Simulation summary

When the O impurity in a Σ7 [-111](321) symmetric tilt boundary of FCC Ir (substituting for Ir, 1.21 solute atoms per nm²) is calculated with r²SCAN, the minimum O–Ir separation is 1.98 Å, the Q_Bader of solute O is -0.82 e and the increase in normal expansion over the pure, solute-free grain boundary is -0.02 Å.